First-principles data

Formula & Symmetry & Method & Enthalpy of formation [eV per atom] \\
\hline
ordered CaI0.75Cl1.25 & R3, No. 146 & r²SCAN & -2.36 \\